Calculated properties

Calculations on a (001) slab of SnAg5Sc6 (about 7 Å thick ({110} on the underlying cubic axes), with Cu for the outermost Ag) with DFT (PBEsol) yield a theoretical band gap of 0.00 eV.

With hybrid DFT (HSE06), we obtain for tetragonal CuLuAs2 (P4/nmm) a theoretical band gap of 0.00 eV.

Calculations on a sheet of BiSb2Te4 (R-3m) (1 layer) with rVV10 yield a theoretical band gap of 0.00 eV.

Calculations on a (001) slab of InAuLa (about 12 Å thick (on the ordered crystal's own axes), with Sr for the outermost La) with HISS+SOC yield a theoretical band gap of 0.00 eV.

Calculations on a (100) film of Ta3W2Mo (about 8 Å thick (on the ordered crystal's own axes), with Ru for the outermost W) with DFT (PBEsol) yield a theoretical band gap of 0.00 eV.

Calculations on trigonal Cu7Pd2 (11-20) (P-31m) (4.5 Å film) with HISS yield a theoretical band gap of 0.00 eV.

Calculations on orthorhombic Cu3Ag (001) (Imma) (22.1 Å film) with HSE12s yield a theoretical band gap of 0.00 eV.

Calculations on cubic Ir6Zr2B (Fm-3m) with LAK yield a theoretical band gap of 0.00 eV.